Cr₃Nb₂B₄ (P2₁/c, monoclinic) by r²SCAN -> imaginary dielectric function ε_2 (interband only) at 3 eV 17, imaginary dielectric function ε_2 (interband only) at 5 eV 14
LiSc2PaSe6 (R3) by r2SCAN+rVV10 -> average Bader volume of Li 4.0 Å3, average Bader volume of Sc 10.9 Å3, average Bader volume of Pa 19.9 Å3, average Bader volume of Se 34.3 Å3
Co₂HAsO₆ (P1, triclinic) by r2SCAN+U -> magnetic moment 0.0 Bohr magnetons per atom
NiSr₂P₂ (C2/m, monoclinic) by r²SCAN -> λ_dip (reflectance) 400 nm, reflectance at the local minimum of the reflection spectrum 28 %
Al₃CoHf (Pnma, orthorhombic) by r²SCAN -> σ_abs/V for a small spherical nanoparticle in water at λ = 400–700 nm 12 μm²/μm³, σ_abs/V for a small spherical nanoparticle in water at λ = 700–1350 nm 6.3 μm²/μm³
Y3Sc3RuTe2 (P-62m) by r²SCAN -> 5s orbital population per Te atom (occupied states) 1.6, occupied Te 5s band centre relative to E_F -12.80 eV, 5p orbital population per Te atom (occupied states) 4.5, occupied Te 5p band centre relative to E_F -4.62 eV
Ni₉Mg₂Ce (R-3m, rhombohedral) by r²SCAN -> 5d orbital population per Ce atom (occupied states) 2.9, occupied Ce 5d band centre relative to E_F -3.10 eV, 4f orbital population per Ce atom (occupied states) 1.1, occupied Ce 4f band centre relative to E_F -1.17 eV, 3d orbital population per Ni atom (occupied states) 8.9, occupied Ni 3d band centre relative to E_F -2.00 eV
Ba3MgSi2 (Ibam) by HSE06 -> calculated minimum direct band gap 0.45 eV, calculated band gap with SOC 0.46 eV, calculated minimum direct band gap with spin-orbit coupling 0.46 eV